Simulation summary

compound; symmetry; theory; colour CIELAB (L*); colour CIELAB (a*); colour CIELAB (b*); colour CIELAB (C*)
trigonal CdLiPd; P3m1, no. 156; r2SCAN; 81; -1; 5; 5
orthorhombic Ag2O3Sr; Pmmn, no. 59; r2SCAN; 71; -3; 9; 9
B19 MoRh; Pmma; r2SCAN; 83; -1; -2; 2
tetragonal BaMgSn3; I-4m2, no. 119; r2SCAN; 80; 2; -2; 2
tetragonal AuIr3Sb4Sr2; P-4m2, no. 115; r2SCAN; 72; 2; 5; 6
tetragonal Ca2Ge4Ni3Pd; P-4m2, no. 115; r2SCAN; 80; 3; 10; 11
Sc6As2P3Se; C2/m; r2SCAN; 69; -1; 1; 1
monoclinic Au6In2Pd; C2/m, no. 12; r2SCAN; 84; 4; 8; 9
Ba3CaZn4; P4/mmm; r2SCAN; 81; -2; -2; 3
triclinic Ag2Au3Sn2; P-1, no. 2; r2SCAN; 85; 0.00; 1; 1
tetragonal NdP2Ru2; I4/mmm, no. 139; r2SCAN; 71; 0.00; 0.00; 0.00
tetragonal Au2Si2Sr; P4/nmm, no. 129; r2SCAN; 76; 4; 3; 5
orthorhombic Ga4IrLa2Rh; Amm2, no. 38; r2SCAN; 78; 1; 4; 4
monoclinic Ga6In2Zn; P2/m, no. 10; r2SCAN; 94; 0.00; -1; 1
Y3MgCu2AgIn2; Amm2; r2SCAN; 79; 1; 5; 5
cubic AlFe2Si; Fm-3m, no. 225; r2SCAN; 74; -3; 5; 6
hexagonal Al3RhY2; P63/mmc, no. 194; r2SCAN; 78; -4; 10; 11
monoclinic As2La4N2Se; C2/m, no. 12; r2SCAN+rVV10; 62; -2; -3; 3
tetragonal CoGaLa2Sb; P4/mmm, no. 123; r2SCAN+rVV10; 75; 1; 2; 2
Pt3Au2; R-3m; r2SCAN; 86; 0.00; 4; 5
orthorhombic CaGe2La; Amm2, no. 38; r2SCAN; 71; 1; 0.00; 1
hexagonal CaInY; P63/mmc, no. 194; r2SCAN; 77; 8; 7; 10
hexagonal B2GaTa3; P63/mmc, no. 194; r2SCAN; 76; 3; 4; 4
trigonal As2La3Te; P-3m1, no. 164; r2SCAN+rVV10; 62; -1; -2; 2